When BaSrMgTeO6 (space group F-43m) is calculated with hybrid DFT (HSE06), the net moment is 0.00 μB per atom.
When Y2ZnO4 (space group C2/m) is calculated with DFT (r2SCAN), the bulk modulus is 130 GPa.
We ran a learned potential, on slabs that it relaxed and DFT didn't on InNbTeO5(TeO3) (space group Pca21) and found that its mean surface energy of the equilibrium shape, from slabs that a learned potential relaxed and DFT didn't is 1.06 J/m², its share of the equilibrium shape on its main form of face, from slabs that a learned potential relaxed and DFT didn't is 33 %, its flatness of the equilibrium shape, from slabs that a learned potential relaxed and DFT didn't is 1, its elongation of the equilibrium shape, from slabs that a learned potential relaxed and DFT didn't is 1.104 and its sphericity of the equilibrium shape, from slabs that a learned potential relaxed and DFT didn't is 0.94.
We ran DFT (r2SCAN) on GdRhIn5 (space group P4/mmm) and found that its energy of formation is -0.54 eV per atom.